First-principles data

[DD-r2SCANH with spin-orbit coupling] AgMg2AlSe4 in Pmn21: excess of the least direct gap over the band gap by DD-r2SCANH = 0.00 eV
[DD-r2SCANH with spin-orbit coupling] orthorhombic calcium plumbate in #55: excess of the least direct gap over the band gap by DD-r2SCANH = 0.30 eV
[DD-r2SCANH with spin-orbit coupling] tetragonal O8P2ScY in #119: excess of the least direct gap over the band gap by DD-r2SCANH = 0.20 eV
[DD-r2SCANH with spin-orbit coupling] monoclinic BiInS3 in #11: excess of the least direct gap over the band gap by DD-r2SCANH = 0.13 eV
[DD-r2SCANH with spin-orbit coupling] Ba3Si4P6 in P21/m: excess of the least direct gap over the band gap by DD-r2SCANH = 0.00 eV
[DD-r2SCANH with spin-orbit coupling] orthorhombic GaRa2S5Sb in #62: excess of the least direct gap over the band gap by DD-r2SCANH = 0.03 eV
[DD-r2SCANH with spin-orbit coupling] tetragonal O10Sr4Ti3 in #139: excess of the least direct gap over the band gap by DD-r2SCANH = 0.32 eV
[DD-r2SCANH] orthorhombic AlP3Si in #62: excess of the least direct gap over the band gap by DD-r2SCANH = 1.02 eV
[DD-r2SCANH with spin-orbit coupling] tetragonal tribarium silicate in #140: excess of the least direct gap over the band gap by DD-r2SCANH = 0.03 eV
[DD-r2SCANH with spin-orbit coupling] chalcopyrite magnesium silicon arsenide: excess of the least direct gap over the band gap by DD-r2SCANH = 0.00 eV
[DD-r2SCANH] calcite-type aluminum orthoborate: excess of the least direct gap over the band gap by DD-r2SCANH = 0.11 eV
[DD-r2SCANH] c-boron phosphide: excess of the least direct gap over the band gap by DD-r2SCANH = 2.28 eV
[DD-r2SCANH with spin-orbit coupling] chalcopyrite zinc silicon arsenide in #122: excess of the least direct gap over the band gap by DD-r2SCANH = 0.00 eV
[DD-r2SCANH with spin-orbit coupling] monoclinic Ga2O7Si2 in #15: excess of the least direct gap over the band gap by DD-r2SCANH = 0.00 eV